Computed values

Formula & Space group & Case & Method & Remark & Phonon heat conductivity at a temperature of 200 K [W/m·K] & Phonon heat conductivity at a temperature of 400 K [W/m·K] & Phonon heat conductivity at a temperature of 600 K [W/m·K] \\
\hline
4H-SiC & - & Au dopant on a Si site (AuSi), 4H, Si(h) site, charge state -1, 2 unpaired electrons, free-carrier scattering neglected, defect concentration 1×10²⁰ cm⁻³, directionally averaged & r²SCAN + T-matrix and Boltzmann transport & this method missed its lab check on dopants that give free carriers; the defect's scattering is probably a little low; leaves out scattering by the defect's spin or reorientation; the force constants are rough; sensitive to a small gap between the defect's levels & 105 & 75.5 & 59.8 \\
zinc-blende GaP & F-43m & Ge on P's site, charge -1, no free-carrier scattering, 1e20 defects/cm³ & r²SCAN + T-matrix and Boltzmann transport & this method missed its lab check on dopants that give free carriers; the defect's scattering is probably a little low & 89.0 & 45.9 & 31.0 \\
rutile SnO$_2$ & P4$_2$/mnm & Mg dopant on a Sn site (MgSn), q = -2, defect density 1×10²⁰ cm⁻³, without phonon-carrier scattering, orientational average & HSE06 (partly with r²SCAN force constants) + T-matrix and Boltzmann transport & the same calculation in r2SCAN missed its lab check on dopants that give free carriers; the defect's scattering is probably a little low & 58.0 & 28.4 & 18.8 \\
wurtzite AlN & P6$_3$mc & Sr dopant on an Al site (SrAl), q = -1, defect density 1×10²⁰ cm⁻³, without phonon-carrier scattering, orientational average & r²SCAN + T-matrix and Boltzmann transport & this method missed its lab check on dopants that give free carriers; the defect's scattering is probably a little low & 153 & 94.1 & 69.7 \\
zinc indium gallium oxide (ZnInGaO$_4$) & R3m & Sb dopant on an In site (SbIn), ordered structure, charge state +2, phonon-carrier scattering neglected, defect concentration 1×10²⁰ cm⁻³, directionally averaged & r²SCAN + T-matrix and Boltzmann transport & this method missed its lab check on dopants that give free carriers; the defect's scattering is probably a little low; the real, disordered material conducts heat much less well & 37.7 & 16.1 & 10.3 \\
α-GaN & - & P dopant on a Ga site (PGa), q = +2, defect density 1×10²⁰ cm⁻³, without phonon-carrier scattering, orientational average & PBEsol (partly with r²SCAN force constants) + T-matrix and Boltzmann transport & the same calculation in r2SCAN missed its lab check on dopants that give free carriers; the defect's scattering is probably a little low & 228 & 103 & 68.4 \\
diamond cubic Si & Fd$\bar{3}$m & N substitutional (NSi), q = -1, N relaxed off-site, no electron–phonon scattering, defect density 1e20 cm⁻³ & HSE06 (partly with r²SCAN force constants) + T-matrix and Boltzmann transport & the same calculation in r2SCAN missed its lab check on dopants that give free carriers; from a small supercell, whose images affect the defect strongly & 104 & 58.1 & 42.0 \\
zinc-blende GaAs & F$\bar{4}$3m & S dopant on an As site (SAs), charge +1, defect conc. 1E20 cm-3, w/o free-carrier scattering & HSE06 (partly with r²SCAN force constants) + T-matrix and Boltzmann transport & the same calculation in r2SCAN missed its lab check on dopants that give free carriers; the defect's scattering is probably a little low & 59.2 & 29.1 & 18.9 \\
rock-salt MgO & - & Al dopant on a Mg site (AlMg), charge +1, defect conc. 1E20 cm-3, w/o free-carrier scattering & r²SCAN + T-matrix and Boltzmann transport & this method missed its lab check on dopants that give free carriers; the defect's scattering is probably a little low & 79.6 & 36.4 & 23.0 \\
zinc-blende AlAs & F-43m & La on Al's site, neutral, 1e20 defects/cm³ & PBEsol (partly with r²SCAN force constants) + T-matrix and Boltzmann transport & the same calculation in r2SCAN missed its lab check; from a small supercell, whose images affect the defect strongly & 26.4 & 17.6 & 13.2 \\
alpha-Al$_2$O$_3$ & R$\bar{3}$c & Ba dopant on an Al site (BaAl), 1E20 defects/cm3 of charge -1, Ba relaxes away from the ideal site, no phonon scattering by carriers, direction-averaged & r²SCAN + T-matrix and Boltzmann transport & this method missed its lab check on dopants that give free carriers; the defect's scattering is probably a little low & 40.0 & 19.7 & 13.9 \\
zinc-blende InP & F$\bar{4}$3m & Nb dopant on an In site (NbIn), charge +2, defect conc. 1E20 cm-3, w/o free-carrier scattering & r²SCAN + T-matrix and Boltzmann transport & this method missed its lab check on dopants that give free carriers; the defect's scattering is probably a little low & 34.1 & 20.0 & 14.2 \\